## initially clean TiN(100) surface with H added to a coverage of 8.4 × 10¹⁴ cm⁻², recoil ejection of NH3 from the surface, single trajectory, recoil energy 1.492 eV, whole NH3 group kicked along the outward surface normal, 1 N–Ti bond to the surface, group's N atom 0.65 Å below the topmost atom, 0.71 nm² cell, 0 K
r2SCAN molecular dynamics results
remark: may be off, as the trajectory didn't conserve energy well
restoring force on NH3 at 13.3 fs: 1.08 eV/Å
restoring force on NH3 at 29.8 fs: 0.74 eV/Å
restoring force on NH3 at 52.3 fs: 0.35 eV/Å
restoring force on NH3 at 79.3 fs: 0.15 eV/Å
restoring force on NH3 at 112.3 fs: 0.06 eV/Å